DFT results

LDA on r2SCAN+rVV10 geometries predicts that an isolated slab of 6 cation layers cleaved from bulk rutile SnO₂ (P42/mnm) along the (110) plane (2×1 lateral cell (43 Å²), no adsorbates, 2 substitutional Ga at Sn sites and 1 V_O, dopants in the subsurface cation layer) (remark: the same calculation in r2SCAN+rVV10 missed its lab check) has a Ga segregation energy relative to the film center, negative when favorable of 0.048 eV per Ga.
ωB97X-D3(BJ) gives the gas-phase protonolysis WOF₄ + (CH₃)₃CNH₂ → WO((CH₃)₃CNH)F₃ + HF a new W–N bond length in the first product of 1.90 Å, a Mayer's bond order for the new tungsten-nitrogen bond in the first-listed product of 1.30, a W Hirshfeld charge (first product) of 0.86 e, a newly formed H–F bond distance in product 2 of 0.93 Å and a H-F Mayer BO (bond formed, product 2) of 0.97.
rev-vdW-DF2 predicts that an ordered monolayer of the amine C6H7N (R-NH2 → RNH2*, R = phenyl) on bare β-Ga2O3(010) (2.91 molecules per nm², 2 per cell) (remark: not checked against measurements; the uncoated surface has a lower, rebuilt form) has an energy of reaction per attached molecule starting from the unfunctionalised substrate and the gas (negative if downhill) of -1.77 eV and an areal reaction energy ΔE/A (uncoated surface and gas as reference, ΔE < 0 favorable) of -5.2 eV/nm².
r2SCAN molecular dynamics gives a knocked-on nitrogen atom in BN in No. 216 (T = 0 K, N = 184 atoms, CN = 4 (B), PKA direction [-0.08 -1 -0.75], 33° off the PKA→B bond vector, impact parameter b = 0.4 Å to N 2.5 Å ahead) (remark: not checked against measurements; from the kinematics of one head-on collision with a free atom) a threshold Xe ion energy for any lasting displacement damage of 89.3 eV and a threshold electron energy for any lasting knock-on damage of 170 keV.
r²SCAN predicts that wz-CdSe (P6_3mc) with Br substituting on 6.25% of the Se sites, 1.1×10²¹ cm⁻³ (neutral dopants in a periodic supercell, lattice constants fixed at the undoped r2SCAN+rVV10 values, without SOC) (remark: not checked against measurements) has an EF − EC of 1.456 eV.
r²SCAN gives a Ga atom (bonded to 4 O; 3.53 Å from the defect) at an O vacancy holding two H (charge +2; as one H on metal and a hydroxyl; the missing O was bonded to 3 In and 1 Zn; nearest metals Zn at 1.9 Å, In at 2.1 Å, In at 2.2 Å, Ga at 3.7 Å and In at 3.8 Å) in amorphous In-Ga-Zn-O (In:Ga:Zn = 2:1:2) (remark: not checked against measurements; a learned potential made the glass; without the cell's charged background, about 0.2 eV higher per unit of positive charge; with the core hole its sign may differ) a Ga 1s binding energy shift in the initial-state approximation, relative to the Ga mean in the pristine film of 0.06 eV and an initial-state gallium 1s core-electron binding energy minus that of the same atom without the defect of -0.02 eV.
r²SCAN predicts that the Al_Zr-Y_Zr associate in ordered Hf₀.₅Zr₀.₅O₂ in No. 7 (polar orthorhombic phase, Hf and Zr in alternate (001) planes, charge 0, atom: Al with 6 O at 1.84 to 2.17 Å, part of the defect) has a ground-state Bader charge of Al of 2.51 e.
RPBE//rev-vdW-DF2 gives the reaction CH2C(CH2)NH2* → CH2C(CH2)NH* + H* on Al-terminated NiAl(100) a forward barrier Ea,fwd, referenced to the adsorbed reactant of 1.08 eV.
r2SCAN ΔSCF on r2SCAN+rVV10 geometries gives an O atom (bonded to N of the surface) of reacted O3 (split into HO2 (with H from the slab, on Hf) and H2NO (with NH2 from the slab, with no bond to the surface)) on aminated monoclinic HfO2(001), with 3.8 bridging NH2 and 3.8 bridging OH per nm² (coverage 0.95 per nm²) (remark: its lab check passed, but had no case like this; the surface is metastable, as it has a lower form; other products may be lower; less sure, as electrons probably drifted into a level that the hole pulls down) an O 1s core-level binding energy (CLBE, from the surface's pre-adsorption vacuum level, aligned to one measured peak) of 537.26 eV, an O 1s binding energy shift relative to the substrate peak of 2.55 eV and an O 1s core-level shift from the substrate line (final-state part only) of 0.71 eV.
HSE06 gives C on Si's site with added H near the interface of SiO2 on Si0.75Ge0.25(001) strained to Si (in the Si₀.₇₅Ge₀.₂₅, 3.5 Å away from interface 1) (remark: one site in one model; not checked against measurements) a passivation energy referenced to molecular H₂ (negative = exothermic, EF at mid-gap of Si₀.₇₅Ge₀.₂₅) of 0.26 eV.
PBE0-D3(BJ)/SMD//B3LYP-D4 with no outer waters gives the aqueous conversion of [Ti(C4H5O6)(OH)2(H2O)2]⁺ (distorted octahedral, singlet, ligand bound by 1 alcohol O and 1 alcohol OH, protonated at carboxyl O ×2 and coordinated alcohol O) to [Ti(C4H5O6)(OH)2(H2O)3]⁺ (octahedral, singlet, ligand bound by 1 carboxyl O, protonated at alcohol O ×2 and carboxyl O) (balanced by liquid water; ligand, in any protonation state: L-tartrate) (remark: not checked against measurements) a Gibbs energy change under standard-state conditions at 25 °C of 12.1 kJ mol⁻¹.
HSE06 gives Ag on Zn's site next to N on O's site in wurtzite ZnO in P63mc (charge +2, spin 1, about Cs symmetry, nucleus: O with 1 N at 1.26 Å and 2 Zn at 2.11 Å, 1.26 Å from the atom with the most spin) a site-projected net spin of p character (PAW sphere) of 0.393 electrons.
HSE06 ΔSCF on r2SCAN geometries predicts that the nearest metal to an H on metal at interstitial H (charge -1) in amorphous InGaZnO4 (cooled at 3 K/ps) (remark: not checked against measurements; a learned potential made the glass; some sites include a lasting rearrangement of the glass; most sites probably have a lower form) has an intersite spread in the chemical shift of the Ga 2p photoelectron binding energy (1σ, restricted to the 7 sites where that atom is Ga) of 0.12 eV and an intersite spread in the chemical shift of the Zn 2p photoelectron binding energy (1σ, restricted to the 16 sites where that atom is Zn) of 0.23 eV.
rev-vdW-DF2//r2SCAN+rVV10 predicts that the etch step *Al + *NH2 + HF(g) + NH3(g) → *Al-F + NH3(g) + NH3(g) (HF turning NH2 into NH3, with NH3 as the proton's relay) on (101̄0) surface of AlN with one NH₂ bonded to each outermost aluminum atom and one H to each outermost nitrogen atom (simulation cell of 0.93 nm²) (remark: not checked against measurements) has a ΔE_ads of the co-adsorbed reactant pair (negative if favorable) of -1.11 eV, a reaction energy ΔEr (free reactants → free products) of -1.37 eV and a reaction energy from separated reactants to adsorbed products of -1.33 eV.
r2SCAN on r2SCAN+rVV10 geometries predicts that an O atom (bonded to C; one of 3 alike) of intact adsorbed Cr(CO)6 on pristine Mo(110) (surface coverage 0.89 nm⁻²) (remark: a charge-transfer final state, so the main line may lie higher) has a Bader charge on O in the core-hole state, including the charge of the hole of -0.72 e and a Bader electrons gained by the adsorbate upon core-hole creation (overestimates the charge transfer) of 0.86.
RPBE//r2SCAN+rVV10 predicts that the removal of one surface atom as GeH(g) on initially bare Si0.5Ge0.5(100), with buckled dimers (p(2×2)), after adsorbing 3.3 H per nm² (1.23 nm² cell) (remark: not checked against measurements; an upper bound; one random arrangement of the alloy) has an energy of removal at the most favourable site found, using surface ligands where any are needed of 4.84 eV.
HSE06 on r2SCAN geometries gives an O atom (bonded to 4 Zn; 3.98 Å from the defect) at an O vacancy holding two H (charge +2; as one H on metal and a hydroxyl; the missing O was bonded to 1 Ga and 3 Zn; nearest metals Ga at 1.8 Å, Zn at 1.9 Å, Zn at 2.5 Å, Ga at 3.2 Å and Zn at 3.2 Å) in amorphous Ga-Zn oxide (Ga:Zn = 1:5) (remark: such values missed their lab check; a learned potential made the glass; the sign means little, as η is near 1) a C_Q (e²qQ/h) of ¹⁷O of -0.64 MHz.
harmonic transition-state theory on optB88-vdW//rev-vdW-DF2 gives the reaction AlCl3* → AlCl2* + Cl* on Al-terminated RuAl(100) precovered with 2.5 acac per nm² (1.61 nm² cell, acac: acetylacetonate) (remark: the same calculation in rev-vdW-DF2 missed its lab check on clean surfaces' barriers; the saddle has no imaginary mode on a rigid slab; any barrier to entering the layer is left out; may be too fast, as any rise to the separated fragments isn't counted) a log₁₀ of the reaction probability per gas-surface collision at 300 °C, without blocking by the layer of 0.0.
r2SCAN+rVV10 gives GaEt3 adsorbed on bare Ta(110) (coverage 0.81 per nm², intact) (remark: at best metastable, as a reacted form is lower in r2SCAN+rVV10) an energy cost of deforming the surface to its adsorbed geometry of 0.49 eV, an adsorbate deformation energy of 2.09 eV, an interaction energy of the strained adsorbate and surface in the distortion/interaction analysis of -5.18 eV and a nonlocal correlation contribution to the adsorption energy (dispersion) of -0.73 eV.
PBEsol ΔSCF on r2SCAN geometries gives the B_C-Mg_Si associate in 4H-SiC (4H polytype, charge -1, on the C site with 4 Si at 1.89 Å and the Si site with 4 C at 1.89 to 1.90 Å, atom: B with 3 Si at 1.91 to 1.92 Å and 1 Mg at 2.31 Å, part of the defect) (remark: such values missed their lab check, which had only other elements; less sure, as charge may have moved towards the hole) a B 1s core-level binding energy shift relative to substitutional B on the Si site in charge state -1 of -2.12 eV.
harmonic transition-state theory on optB88-vdW//rev-vdW-DF2 predicts that Si₂H₆* + F* → SiH₃SiH₂* + HF* on Si-terminated TaSi₂(101̄2) with a F precoverage of 15.7 per nm² (in-plane cell area 1.53 nm²) (remark: the same calculation in rev-vdW-DF2 missed its lab check on clean surfaces' barriers; the surface itself rearranges; the layer rearranges into a lower form than its reference; it may split as it lands; the layer rearranges into a higher form than its reference, and a lower one may exist; the layer has a lower arrangement that the search missed; the search may have missed a lower arrangement of the layer; may include a further rebuilding of the surface) has a log10 of the forward rate constant in s⁻¹ at 200 °C, per site at unit coverages of -19.4, a log10 of the forward rate constant in s⁻¹ at 300 °C, per site at unit coverages of -13.7 and a log10 of the forward rate constant in s⁻¹ at 400 °C, per site at unit coverages of -9.7.
DD-RSH-CAM predicts that a Gd_Si center in beta-Si₃N₄ (remark: the carriers may be the host's own; a charge may not be stable; this method missed its lab check; 4f levels left out) has a (-1/-3) thermodynamic transition level above the valence band edge of 6.36 eV and a (-1/-3) thermodynamic transition level below the conduction band edge of 0.51 eV.
ωB97M-V//ωB97X-D3(BJ) gives gas-phase ligand exchange between RhCl₃ and In(CH₃)₃ to form Rh(CH₃)Cl₂ and In(CH₃)₂Cl (remark: not checked against measurements; a ground state's spin is unsure) a ΔHr(T = 298 K) of -152.6 kJ mol⁻¹, a ΔGr at 1 bar and 100 °C of -154.3 kJ mol⁻¹, a ΔGr at 1 bar and 200 °C of -155.0 kJ mol⁻¹, a ΔGr at 1 bar and 300 °C of -155.7 kJ mol⁻¹ and a ΔGr at 1 bar and 400 °C of -156.5 kJ mol⁻¹.
detailed balance with unit sticking on r2SCAN+rVV10//rev-vdW-DF2 gives Cu(dmap)2 adsorbed on Al/Cu-terminated θ-CuAl2(101) (dmap: 1-dimethylamino-2-propoxide) (remark: the same calculation in rev-vdW-DF2 missed its lab check on binding energies; a bond is so stretched that an adsorbate may be little more than its pieces; some starts fell apart, so it may be short-lived) a log10 k_des (s⁻¹) at 200 °C of -26.6, a log10 k_des (s⁻¹) at 300 °C of -18.9 and a log10 k_des (s⁻¹) at 400 °C of -13.4.